## K2CuNbSe4 (space group Fddd), (010) surface, 6.7 Å film
r2SCAN meta-GGA results
ionization energy: 4.65 eV

## SrCO₃(010) slab (space group No. 11), 10.1 Å thick
HSE06 hybrid DFT results
ionization energy: 7.23 eV

## KCdAs(100) slab (space group No. 129), 4.5 Å thick
optB88-vdW results
ionization energy: 2.26 eV

## Re₂SSeTe₂, substitutional Po impurity at the S site (Po_S) in a sheet, on 1 of 6 sublattice sites
r2SCAN meta-GGA results
remark: doubtful
ionization energy: 5.19 eV

## Rb₂Na₃Br₅(010) slab (space group No. 12), 6.7 Å thick
HSE12s results
ionization energy: 6.28 eV

## TiSnS₃Se, neutral Sn on the Ti site (Sn_Ti) (next to 4 S and 2 Se) in a sheet, 36-atom supercell
DFT (PBEsol) results
remark: doubtful
ionization energy: 5.91 eV

## RbNbAsO₅Cl(100) slab (space group No. 129), 10.0 Å thick
HSE06 hybrid DFT results
ionization energy: 8.15 eV

## SrCuCo2F8 (space group Cmmm), (100) surface, 10.2 Å film
r2SCAN meta-GGA results
ionization energy: 5.90 eV

## SnSiGe₂(110) slab (space group No. 44), 7.8 Å thick hydrogen-passivated film
vdW-DF results
ionization energy: 4.99 eV

## Sr₂AsCl(11-20) slab (space group No. 166), 11.1 Å thick
DFT (PBEsol) results
ionization energy: 3.50 eV

## In₄Ga₂Te₃Se₃ (space group No. 8), 2D form, 1 ML
rVV10 results
remark: doubtful
ionization energy: 5.39 eV

## TiCrCl₆, 2D form
HSEsol results
ionization energy: 6.82 eV